Simulation summary

Crystal, Space group, Case, Theory, Remark, Result, experimental value
ErWB₄, "P6/mmm, #191", -, r²SCAN, -, shear modulus G 216 GPa; elastic modulus 503 GPa, -
Re₃Ru₂OsB₉, "P6₃mc, #186", -, r²SCAN, -, formation enthalpy -0.39 eV/atom, -
CuGeO₃, "P2₁/c, #14", -, r2SCAN+U, -, ρ_calc 5.98 g/cm³; E_compound − E_competing phases 61 meV per atom, CuGeO3 (Pmma): density = 5.11 g/cm³
YScTe₂, "R3̄m, #166", -, r²SCAN, -, formation enthalpy -1.39 eV/atom, -
Nd₂Mn₂O₇, "Cmc2₁, #36", -, r2SCAN+U, -, maximum zone-center phonon frequency without the nonanalytic correction 763 cm-1; ratio of strongest-line to total infrared intensity (I_max/I_tot) 14 %; IR intensity of the strongest mode 2248 km/mol per formula unit; total IR intensity per unit volume 125.29 km/mol per Å³; position of the strongest IR band 276 cm-1, -
Cs₂InAsTe(011), "Ima2, #46", -, r2SCAN+rVV10, -, surface formation energy 0.23 J/m2, -
Li₂MgTa₂Nb₂O₈, "P2/m, #10", "temperature: 300, grain: 20", r²SCAN, -, "maximum directional lattice thermal conductivity at 300 K from the Boltzmann transport equation with r2SCAN 26.87 W/mK; direction-averaged phonon thermal conductivity of the isotopically pure crystal at 300 K from the Boltzmann transport equation with r2SCAN 16.83 W/mK; r2SCAN BTE 4ph share of heat-carrying phonon scattering at T = 300 K 7.4 %; κ-weighted median phonon MFP (r2SCAN, BTE, 300 K) 36.1 nm; κ_lat along the a axis at 300 K from the phonon Boltzmann equation in r2SCAN 18.03 W/mK; b-axis κ_l at T = 300 K obtained by solving the BTE with the r²SCAN functional 26.87 W/mK", -
ScAl₃O₆(401̄), "Cm, #8", -, r²SCAN, -, surface formation energy 1.16 J/m2, -
ScTi₂N₃, "P3̄m1, #164", -, PBEsol, -, ρ(300 K) 21.2 μΩ cm, -
MoSi2, Cccm, (131) surface, r²SCAN, -, vacuum work function 4.42 eV, MoSi2 (I4/mmm): work function = 4.5 eV
KHg₂AlTe₄, "P3₁21, #152", -, r²SCAN, -, calculated electronic band gap 1.41 eV, -
Y₃Ga₃Cr₂O₁₂, "Ia3̄d, #230", -, r²SCAN, -, energy released on reaction with ice 0.03 eV per molecule; mass of H₂O taken up from ice in the first step relative to the material's initial mass 28.0 %, -
LiHg₂InTe₄, "I4̄, #82", temperature: 300, r²SCAN, -, lattice thermal conductivity along [001] at 300 K obtained by solving the BTE with r2SCAN force constants 0.63 W/mK, -
Cs₃Lu₂Ge₃TaTeO₁₆, "Cm, #8", -, r2SCANh, without LO-TO splitting, highest optical phonon frequency at Γ 891 cm-1, -
BaSnO2, Cc, -, TASK, -, calculated electronic band gap 2.64 eV, -
CuBe₂BS₄, "Pmn2₁, #31", -, Boltzmann equation in r2SCAN+rVV10, -, "off-diagonal fraction κ_OD/κ_L at 300 K (BTE, r2SCAN) 1.12 %; max/min LTC anisotropy at 300 K (DFT-r2SCAN + BTE) 1.21; lattice thermal conductivity along the least conductive direction at 300 K (BTE, r2SCAN) 17.40 W/mK; r2SCAN Boltzmann-equation mean phonon linewidth relative to frequency at 300 K 0.78 %; r²SCAN+rVV10 κ_l,avg at T = 300 K 19.0 W/mK", -
YAlSi, "Cmcm, #63", -, vdW-DF-cx, -, total magnetic moment per atom 0.00 μ_B/atom, -
ordered Sn₀.₅Ge₀.₅S, "Pmc2₁, #26", -, r2SCANh, -, total magnetic moment per atom 0.00 μ_B/atom, -
CsInSb₂As₂, "C222₁, #20", temperature: 300, r2SCAN+rVV10, -, "maximum directional lattice thermal conductivity at 300 K from the Boltzmann transport equation with r2SCAN 1.77 W/mK; direction-averaged phonon thermal conductivity of the isotopically pure crystal at 300 K from the Boltzmann transport equation with r2SCAN 1.14 W/mK; r2SCAN BTE 4ph share of heat-carrying phonon scattering at T = 300 K 9.1 %; κ-weighted median phonon MFP (r2SCAN, BTE, 300 K) 18.9 nm; κ_lat along the a axis at 300 K from the phonon Boltzmann equation in r2SCAN 1.77 W/mK; b-axis κ_l at T = 300 K obtained by solving the BTE with the r²SCAN functional 1.14 W/mK", -
RbBa3O2, Cmcm, -, r²SCAN, -, atomic volume 53.7 Å³ per atom, -
TiOs₂Be, "Fm3̄m, #225", -, PBEsol, -, shear modulus G 82 GPa; elastic modulus 221 GPa, -
Ba₂La₂Nd₂Mg₃HfTa₂O₁₈, "P2₁/c, #14", -, HSE06, 4f levels left out, calculated electronic band gap 5.77 eV, -
RbSbTeO₆(103), "Imma, #74", -, r²SCAN, may be polar, surface formation energy 1.24 J/m2, -
CaAg₄Al₈Si, "P4mm, #99", -, r²SCAN, -, atomic volume 18.8 Å³ per atom, -
IrB(101̄0), "P6̄m2, #187", -, r²SCAN, -, surface formation energy 1.99 J/m2, -
LiGaCr₄O₈, "F4̄3m, #216", -, r2SCAN+U, -, maximum local magnetic moment 2.39 μ_B; saturation magnetization 0.00 T; E(lowest non-FM order) − E(FM) -38 meV per magnetic atom, -
ZrN, "P3̄m1, #164", -, PBEsol, -, shear modulus G 158 GPa; elastic modulus 396 GPa, "ZrN (cubic rocksalt, Fm-3m): shear modulus = 157 GPa; ZrN (fcc, Fm-3m): Young's modulus = 510 GPa"
Cu₂HfTe₃, "C2/m, #12", -, HSE06, -, formation enthalpy -0.56 eV/atom, -
CsZr₂Ti₃NbO₁₃, "P1̄, #2", -, "r2SCANh, of the electrons alone, at long wavelengths", -, refractive index n 1.814; birefringence 0.410, -
In₂S, "P3̄m1, #164", -, PBEsol, -, total magnetic moment per atom 0.00 μ_B/atom, -
CuAu₃O₆, "P1, #1", "temperature: 900, bands: hse06, carriers: electrons, doping: 19", r2SCAN's bands fitted to HSE06's (with spin-orbit coupling), -, "band-gap energy of the bands employed, from HSE06 with spin-orbit coupling (SOC) 1.76 eV", -
Li₆Mg₂CdSi₃Te₁₂(101), "I4̄, #82", -, r²SCAN, -, surface formation energy 0.41 J/m2, -